Computed values

formula & system & method & remark & result \\
\hline
t-ZrO2 (001) slab in vacuum (P42/nmc, 2 cation layers) & indexed on a 3.6 × 3.6 × 5.2 Å cell, with 2 H2O taken up on each face per 26 Å² cell & one-shot HSE06 on r2SCAN+rVV10 orbitals and geometries & the same calculation in r2SCAN+rVV10 missed its lab check; it may have no barrier to the lower form; only metastable & surface energy (mean of both faces, relative to the crystal and free H2O at 0 K) 0.12 J/m²; energy change from the bare film (per H2O taken up, negative if favorable) -0.838 eV \\
free-standing (010) slab of monoclinic (P21/c) Hf0.5Zr0.5O2 with 5 cation layers & Hf and Zr in alternate planes, bare & r2SCAN on r2SCAN+rVV10 geometries & not checked against measurements & surface energy (mean of both faces) 1.47 J/m²; energy relative to the bulk monoclinic (P21/c) phase 488.8 meV per cation; magnitude of the difference between its faces' vacuum levels 0.01 eV \\
a free-standing (110) film of 8 cation layers cut from cubic (fluorite, Fm-3m) CeO2 & with 2 NH3 taken up on each face per 42 Å² cell & r2SCAN+rVV10 & not checked against measurements & surface energy (mean of both faces, relative to the crystal and free NH3 at 0 K) 0.79 J/m²; energy relative to the bulk cubic (fluorite, Fm-3m) phase and free NH3 at 0 K 256.5 meV per cation; energy change from the bare film (per NH3 taken up, negative if favorable) -0.839 eV \\
unsupported (010) nanosheet comprising 6 cationic layers of antipolar Pbca-HfO2 & indexed on a 10.0 × 5.2 × 5.0 Å cell, with 2 HF taken up on each face per 50 Å² cell & r2SCAN on r2SCAN+rVV10 geometries & not checked against measurements & surface energy (mean of both faces, relative to the crystal and free HF at 0 K) 0.14 J/m²; energy relative to the bulk monoclinic (P21/c) phase and free HF at 0 K 80.7 meV per cation; energy of the crystal that it was cut from relative to the bulk monoclinic (P21/c) phase 44.1 meV per cation \\